First-principles data

- Si3H8 adsorbed on the Si-terminated (10-12) face of NbSi2 after preadsorption of 7.8 CH3 species per nm², surface cell area 1.53 nm²: rev-vdW-DF2 (remark: the surface itself rearranges; it may split as it lands; may include a further rebuilding of the surface) longest Si-H bond length within the adsorbate 1.50 Å, Si-Si bond length within the adsorbate 2.35 Å
- elemental silicon, defect pair of a substitutional S atom and a substitutional Sn atom, charge +1, spin 1/2, about C3v symmetry, nucleus: Si with 4 Si at 2.35 to 2.36 Å, 3.86 Å from the atom with the most spin, mean of 3 alike: HSE06 (remark: probably depends on the cell's size) net spin on the atom (in its Voronoi cell) 0.007 electrons, net s spin on the atom (in its PAW sphere) 0.001 electrons, net p spin on the atom (in its PAW sphere) 0.001 electrons
- HF-induced Ti–N bond rupture in the oxidized titanium nitride surface model Ti(OH)3-NH2 under aqueous conditions, extra explicit waters: 3, etchant: 1 M, path: new group binds to the metal first: LC-ωPBE-D3(BJ)/SMD//B3LYP-D4 (remark: this method missed its lab check; the change with temperature is unreliable; the metal has fewer neighbors than in many solids, so may react far more easily than its film; the metal may hold too few waters; ωB97M-V's barriers on metals are below measured ones) log10 of the Eyring rate per bond in s⁻¹ (80 °C, 1 mol/L of etchant) 7.9
- wurtzite AlN (P63mc), vanadium (V, which isn't a vacancy) on Al's site, charge +1, spin 1/2, about Cs symmetry, nucleus: Al with 4 N at 1.87 to 1.93 Å, 3.07 Å from the atom with the most spin, mean of 2 alike: HSE06 (remark: sensitive to the k-mesh; the isotropic part lacks core polarization) isotropic ²⁷Al hyperfine coupling a 14.3 MHz, axial ²⁷Al hyperfine coupling b (A∥ = a + 2b) 1.28 MHz
- alpha-quartz germanium(IV) oxide (P3_121), interstitial Si atom: r2SCAN with HSE06 band edges (remark: a lower state may be missing; an unsure finite-size correction; the guest may have taken a host atom's site) relaxation energy (electron capture at charge +3) 1.25 eV, mean phonon energy (electron capture at charge +3) 49 meV, lower bound on the Huang Rhys factor (electron capture at charge +3) 25.5, classical barrier to nonradiative capture (electron capture at charge +3) 1.43 eV
- baddeleyite-type hafnium(IV) oxide, defect pair of N on the O site and an O-site vacancy, 4-fold Hf-coordinated O site (mean distance 2.20 Å) and 3-fold Hf-coordinated O site (mean distance 2.08 Å), total magnetic moment 1 μB for q = 0 and 0 μB for q = -1, metastable configuration for q = -1: r²SCAN (remark: such energies were too low in their lab check) vertical photoionization energy (electron release from charge -1) 1.78 eV
- 4H-carborundum (P6_3mc), defect pair of Be on the Si site and P on the C site, 4H polytype, charge -1, on the Si site with 4 C at 1.89 to 1.90 Å and the C site with 4 Si at 1.89 Å, atom: Be with 3 C at 1.85 to 1.86 Å and 1 P at 2.05 Å, part of the defect: r2SCAN ΔSCF (remark: such values missed their lab check, which had only other elements) core-level Be 1s binding-energy shift (relative to Be on Si's site at charge -2) 0.19 eV
- amorphous In-Ga-Zn-O (In:Ga:Zn = 1:4:1), Ga atom (bonded to 5 O and 1 H; to 5 O without the defect; 1.65 Å from the defect) at interstitial H (charge -1; as H on metal; nearest metals Ga at 1.6 Å, Ga at 1.6 Å, Ga at 2.5 Å, Ga at 3.1 Å and Ga at 3.3 Å): r²SCAN (remark: such values missed their lab check; a learned potential made the glass; usually not the lowest form at this charge; includes a lasting rearrangement of the glass) quadrupole coupling C_Q of ⁷¹Ga 11.8 MHz, field-gradient asymmetry η 0.71
- OH-terminated amorphous SiO2 (4.1 OH nm⁻²), band of the antisymmetric Hf-O stretch of O bonded to C and Hf (mixed with the O-C stretch of CH3 bonded to O; one mode per cell) at the reacting site before the step O-H* + O-Hf(OMe)3* → (O)2Hf(OMe)2* + MeOH (earlier: Hf(OMe)4 monomer binds at O-H and loses OMe as MeOH), cell area 1.5 nm²: rev-vdW-DF2 (remark: one small patch, and a learned potential made the glass) mean length of the stretching bonds 1.918 Å
- initially bare Cu(111), then modified (added F: 6.1 per nm²), recoil ejection of F from the surface, kick along the outward normal to the F atom, which has 3 F-Cu bonds to the surface and is outermost, 0.66 nm² cell at 0 K: RPBE on r2SCAN geometries (remark: the same calculation in r2SCAN missed its lab check on differences between elements' cohesive energies) frozen-atom removal energy (to take neutral F far away with every atom frozen) 3.57 eV
- hydrogenated amorphous silicon-carbon alloy (a-SiC:H) with 42 at.% H (model composition Si40C44H60), reaction Si-C + HBr → Si-Br + H-C of one molecule with one Si-C bond, at one 1.9 Å bond chosen for a low-lying TS, where the attacked Si has 4 C neighbors and the leaving C has 4 Si, at 84°, 104° and 136° to the bond: r2SCAN+rVV10 (remark: this method missed its lab check on reaction energies; the glass is a bond-switching model) free energy of reaction (each gas at 1 bar, 25 °C) 0.89 eV, free energy of reaction (each gas at 1 bar, 400 °C) 1.51 eV, free energy of reaction (each gas at 1 bar, 900 °C) 2.30 eV
- cubic ZnS (F-43m) containing 8.0×10²⁰ cm⁻³ substitutional Al on Zn sites (3.12% site fraction), periodic dopants in charge state q = 0, undoped lattice parameters from r2SCAN, w/o SOC: r²SCAN (remark: not checked against measurements) shift of the valence band edge on doping (aligned at the host's cores) -0.068 eV, spectral weight kept by the valence band edge 97 %, share of the valence band edge on Al 0.1 %, shift of the conduction band edge on doping (aligned at the host's cores) -0.060 eV, spectral weight kept by the conduction band edge 100 %, share of the conduction band edge on Al 1.5 %
- indium monophosphide, Mn on the In site, N↑ − N↓ equivalent to 4 μB at q = 0 and 5 μB at q = -1: DD-r2SCAN (remark: depends on the cell's size) transition level above valence band (0/-1) 0.25 eV, transition level below conduction band (0/-1) 1.23 eV; vs experiment: InP (F-43m): defect level above the valence band 0.22 eV (for Mn, acceptor (-/0), substitutional on cation site)
- chlorinated α-Al2O3(0001), with 5.1 terminal Cl and 5.1 bridging OH per nm², C atom (in C4H12NSi; bonded to 3 H and C; one of 2 alike) of the adsorbed product of the step O-H* + SiH2(NEt2)2 → O-SiH2(NEt2)* + HNEt2, coverage 0.73 per nm²: r2SCAN+rVV10 (remark: the product may have lower forms) shortest bond length C-H 1.08 Å, longest bond length C-H 1.09 Å, bond length C-C 1.52 Å, height above the adsorbate-free surface's top heavy atom 1.5 Å
- O vacancy with added H near the Al2O3/Ga-terminated GaAs(001) interface, 0.1 Å into the amorphous Al2O3 from interface 1, the upper cation-terminated (001) face of GaAs against Al2O3: r²SCAN (remark: one site in one model; its depth differs with its charge; this method missed its lab check) As-H bond length (charge state +3) 1.500 Å, harmonic As-H stretch wavenumber (charge state +3) 2244 cm-1, anharmonic As-H stretch wavenumber (charge state +3) 2167 cm-1, harmonic As-D stretch wavenumber (charge state +3) 1598 cm-1, anharmonic As-D stretch wavenumber (charge state +3) 1558 cm-1
- zinc-blende SiGe (F-43m), Ni on Si's site, an ordered alloy, charge -2, spin 1, about C3v symmetry, nucleus: Si with 4 Ge at 2.40 to 2.41 Å, 3.87 Å from the atom with the most spin, mean of 6 alike: DD-PBE0 on HSE06 geometries (remark: the isotropic part lacks core polarization) isotropic ²⁹Si hyperfine coupling a -15.0 MHz, axial ²⁹Si hyperfine coupling b (A∥ = a + 2b) -1.73 MHz
- nitrided 4H-SiC/SiO2 stack with (0001) and (000-1) interfaces, C atom (bonded to 3 Si at 1.79 to 1.83 Å; 0.0 Å from the defect's centre; 0.9 Å into the 4H-SiC from the interface at the C face (000-1) of 4H-SiC) at a C dangling bond (backed by three Si) (charge -1; 0.9 Å into the 4H-SiC from the interface at the C face (000-1) of 4H-SiC) in a stack: HSE06 ΔSCF (remark: atoms' shifts narrowly missed their lab check; one small model of the interface) core-level C 1s binding-energy shift (relative to the same atom without the defect) -2.31 eV
- indium gallium zinc oxide (P2/m), defect pair of Li on the Zn site and Sn on the In site, cation-ordered structure, In site coordinated by 6 O, average distance 2.19 Å, total magnetic moment 2 μB for q = +2 and 1 μB for q = +1: HSE06 (remark: the pair isn't bound at some charges; one charge would lose its carrier to a band) mass-weighted displacement ΔQ between the charge states (+2/+1) 2.73 amu^½ Å, largest displacement of an atom between the charge states (+2/+1) 0.15 Å
- In-Ga-O in the amorphous phase (In:Ga at. ratio 1:1), O atom (of those within 4 Å) whose 1s level changes most at an O vacancy (charge +2): HSE06 ΔSCF on r2SCAN geometries (remark: not checked against measurements; a learned potential made the glass; some sites aren't minima in HSE06; some sites include a lasting rearrangement of the glass) scatter (1σ) of the core-level O 1s binding-energy shift (over 38 sites) 0.51 eV
- amorphous Ga-Zn oxide (Ga:Zn = 1:5), O atom (bonded to 4 Zn; to 5 Zn without the defect; 3.63 Å from the defect) at interstitial H (charge -1; as a hydroxyl; nearest metals Zn at 2.3 Å, Zn at 2.3 Å, Ga at 2.4 Å, Zn at 2.4 Å and Zn at 2.6 Å): r²SCAN (remark: not checked against measurements; a learned potential made the glass; it may ionize in a larger cell; metals trap two of the electrons, and in HSE06 such forms are almost never as stable as charge +1; without the cell's charged background, about 0.2 eV higher per unit of positive charge; with the core hole its sign may differ) initial-state O 1s binding-energy shift (relative to its element's mean in the defect-free film) -0.18 eV, initial-state O 1s binding-energy shift (relative to the same atom without the defect) -0.36 eV
- amorphous In-Ga oxide (In:Ga = 1:5), O atom (bonded to 3 Ga; 2.52 Å from the defect) at an O vacancy (charge +2; the missing O was bonded to 2 In and 2 Ga; nearest metals Ga at 1.7 Å, Ga at 2.2 Å, In at 2.5 Å, In at 2.9 Å and Ga at 3.1 Å): r²SCAN (remark: such values missed their lab check; a learned potential made the glass; includes a lasting rearrangement of the glass) quadrupole coupling C_Q of ¹⁷O 3.70 MHz, field-gradient asymmetry η 0.62
- HCOOH* → COOH* + H* on Mo(110) precovered with 2.7 N(CH3)2/nm², surface cell area 1.12 nm²: optB88-vdW//rev-vdW-DF2 (remark: the same calculation in rev-vdW-DF2 missed its lab check on clean surfaces' barriers; any barrier to entering the layer is left out) energy of the transition state relative to the gas-phase reactant -1.22 eV
- rhombohedral lanthanum aluminium oxide, defect pair of N on the O site and a La-site vacancy, ground-state configuration in each charge state: HSE06 (remark: rough, as the host's stress is far from linear; the supercell may bias an open shell's anisotropy; its two charges lie on unlike sites or axes; not checked against measurements) transition level above the valence band top at a hydrostatic volume change of -1.5% (+2/+1) 1.335 eV, transition level above the valence band top at a hydrostatic volume change of +1.5% (+2/+1) 1.474 eV, transition level above the valence band top at +2% biaxial strain in the (001) plane (+2/+1) 1.536 eV, transition level above the valence band top at -1% strain under uniaxial stress along [100] in the most favourable orientation (+2/+1) 1.309 eV
- gaseous Nb(NEt2)2, name: bis(diethylamido)niobium: G0W0@ωB97X-D3(BJ)//ωB97X-D3(BJ) (remark: not checked against measurements) binding energy of occupied level 19 (counted from the highest, with levels of like energy grouped) 22.7 eV, binding energy of occupied level 20 (counted from the highest, with levels of like energy grouped) 24.3 eV, binding energy of occupied level 21 (counted from the highest, with levels of like energy grouped) 27.0 eV, binding energy of occupied level 22 (counted from the highest, with levels of like energy grouped) 37.3 eV, binding energy of occupied level 23 (counted from the highest, with levels of like energy grouped) 38.5 eV